DFT results

With PBE, we obtain for PtPb [P63/mmc] (+1% biaxial strain in the (10-10) plane) a density of states N(E) averaged over approximately EF ± 0.2 eV of 0.529 states/eV per atom, a ⟨vF⟩ of 7.346 10⁵ m/s, an E(ε) − E(0) of 1.821 meV per atom and a direction-averaged in-plane stress σip (positive for tension) of 1.265 GPa.
In the lab, CrAs (Pnma) shows an ordered moment of 1.7 μB (MnP type, for Cr, double-helical magnetic order). Calculations on CrAs [Pnma] with SCAN yield a density of states N(E) averaged over approximately EF ± 0.2 eV of 0.503 states/eV per atom, an electron spin polarization in an energy window around EF of 59.25 % and a maximum local spin moment of 3.180 μ_B.
Calculations on a sheet of NbSeTe with r²SCAN yield a density of states N(E) averaged over approximately EF ± 0.2 eV of 0.930 states/eV per atom.
Calculations on HfZr4CN4 [R-3m] (+3% uniaxial strain along [0001]) with PBE yield a density of states N(E) averaged over approximately EF ± 0.2 eV of 0.288 states/eV per atom.
Calculations on In5AgTe3 [P-62m] (on the lattice of Na5AgTe3) with PBE yield a density of states N(E) averaged over approximately EF ± 0.2 eV of 0.376 states/eV per atom.
Calculations on CuPt₂O₃ [No. 139] with LDA+U yield a density of states N(E) averaged over approximately EF ± 0.2 eV of 0.555 states/eV per atom.
Calculations on Nb₂W₂Mo₃ [No. 160] (20 GPa) with PBEsol yield a density of states N(E) averaged over approximately EF ± 0.2 eV of 0.754 states/eV per atom.
Calculations on Pt₂GaSb [No. 31] with PBE yield a density of states N(E) averaged over approximately EF ± 0.2 eV of 0.258 states/eV per atom.
With revPBE, we obtain for Mo₂PtAg [No. 25] (uniaxial ε_[010] = -3.6%, ε⊥ = 0) a density of states N(E) averaged over approximately EF ± 0.2 eV of 0.532 states/eV per atom.
With PBEsol, we obtain for ZrWN [No. 8] a density of states N(E) averaged over approximately EF ± 0.2 eV of 0.343 states/eV per atom.
Calculations on CrFeB₈ [No. 10] (uniaxially strained by -3% along [100]) with PBE (remark: doubtful) yield a density of states N(E) averaged over approximately EF ± 0.2 eV of 0.153 states/eV per atom.
Calculations on BaYSiH [No. 187] with PBE (remark: doubtful) yield a density of states N(E) averaged over approximately EF ± 0.2 eV of 0.059 states/eV per atom.
With LAK, we obtain for Zr₃TaAl₂C₂ [No. 156] (uniaxially strained by +0.75% along [0001]) a density of states N(E) averaged over approximately EF ± 0.2 eV of 0.334 states/eV per atom.
Calculations on WS3 [Imma] with GFN1-xTB (tight binding) yield a density of states N(E) averaged over approximately EF ± 0.2 eV of 0.466 states/eV per atom.
With PBE, we obtain for Co₂GeSi₂ [No. 139] a density of states N(E) averaged over approximately EF ± 0.2 eV of 0.705 states/eV per atom.
With PW91, we obtain for Zr2NC [R-3m] a density of states N(E) averaged over approximately EF ± 0.2 eV of 0.251 states/eV per atom and a ⟨vF⟩ of 8.141 10⁵ m/s.
Calculations on Pd₂Ge [No. 194] with PW91 yield a density of states N(E) averaged over approximately EF ± 0.2 eV of 0.563 states/eV per atom.
Measurements on Fe0.5Ni0.5 (alloy, Fm-3m) find an ordered moment of 2.54 μB (single crystal, for Fe, 300 K, disordered, neutron scattering). Calculations on NiFe [I41/amd] with LDA yield a density of states N(E) averaged over approximately EF ± 0.2 eV of 1.054 states/eV per atom, a ⟨vF⟩ of 2.503 10⁵ m/s, an electron spin polarization in an energy window around EF of -63.62 % and a maximum local spin moment of 2.530 μ_B.
With PBEsol, we obtain for a free-standing 2D crystal of Hf₃VSSe₇ a density of states N(E) averaged over approximately EF ± 0.2 eV of 0.436 states/eV per atom, an electron spin polarization in an energy window around EF of 80.22 % and a maximum local spin moment of 1.105 μ_B.
Calculations on RhCu₂Al₃ [No. 42] with LDA (VWN) yield a density of states N(E) averaged over approximately EF ± 0.2 eV of 0.385 states/eV per atom.
With RPBE, we obtain for Ag₃Cu₂NiSn₂ [No. 38] ((010) biaxial strain, ε = -0.75%) a density of states N(E) averaged over approximately EF ± 0.2 eV of 0.408 states/eV per atom.
Calculations on W₂MoCrC₄ [No. 25] ((001) biaxial strain, ε = -1.5%) with LAK yield a density of states N(E) averaged over approximately EF ± 0.2 eV of 0.188 states/eV per atom.
With GFN1-xTB (tight binding), we obtain for SnSi4C3Ge2 [R3m] (at 1.5 GPa) a density of states N(E) averaged over approximately EF ± 0.2 eV of 0.125 states/eV per atom.
With PBEsol, we obtain for zinc-blende GaBi [F-43m] (+1.6% uniaxial strain along [001]) (remark: doubtful: the k-mesh, or the interpolation on it, may be too coarse) a density of states N(E) averaged over approximately EF ± 0.2 eV of 0.112 states/eV per atom.
With AM05+SOC, we obtain for AuCuSn2 [P-3m1] (+3.6% uniaxial strain along [0001]) a density of states N(E) averaged over approximately EF ± 0.2 eV of 0.330 states/eV per atom and a ⟨vF⟩ of 11.05 10⁵ m/s.
With PBE, we obtain for CoIr₂NiSi₄ [No. 6] (-1.5% biaxial (001) strain at constant perpendicular cell length) a density of states N(E) averaged over approximately EF ± 0.2 eV of 0.300 states/eV per atom, an E(ε) − E(0) of 9.176 meV per atom and a direction-averaged in-plane stress σip (positive for tension) of -7.321 GPa.
With r²SCAN, we obtain for WIrAl3 [I4mm] a density of states N(E) averaged over approximately EF ± 0.2 eV of 0.635 states/eV per atom.
Calculations on GaBSb₂ [No. 156] with WC yield a density of states N(E) averaged over approximately EF ± 0.2 eV of 0.106 states/eV per atom.
With PBEsol, we obtain for SnTe [No. 225] (constrained to the GeTe lattice) (remark: doubtful) a density of states N(E) averaged over approximately EF ± 0.2 eV of 0.119 states/eV per atom.
With TPSS, we obtain for Sn₂GeSi [No. 25] a density of states N(E) averaged over approximately EF ± 0.2 eV of 0.053 states/eV per atom.
With PBEsol, we obtain for RbKRhF₆ [No. 216] (uniaxial ε_[001] = +1.5%, ε⊥ = 0) a density of states N(E) averaged over approximately EF ± 0.2 eV of 0.804 states/eV per atom, an electron spin polarization in an energy window around EF of -99.41 % and a maximum local spin moment of 0.685 μ_B.
With PBE, we obtain for Na₂PbSnO₄ [No. 187] a density of states N(E) averaged over approximately EF ± 0.2 eV of 0.087 states/eV per atom.